Simulation summary

DFT-PBEsol gives In3Ga3PSb5 (space group Pmm2) (-1.2% isotropic strain within the (001) plane) (remark: doubtful) a strain energy of 3.081 meV/atom.

DFT-r2SCAN predicts that WRu4NiAl2 (space group R-3m) (-2.4% isotropic strain within the (10-10) plane) (remark: doubtful) has a strain energy of 24.26 meV/atom.

EAM (force field) gives B2 WMo (+2% isotropic strain within the (001) plane) a strain energy of 20.82 meV/atom and an average in-plane stress (tensile positive) of 10.32 GPa.

DFT-PBEsol gives CdGa4Sb4S (space group R3m) (uniaxial strain ε = +1.6% along [11-20]) a strain energy of 1.504 meV/atom and a uniaxial normal stress (compression negative) of 1.173 GPa.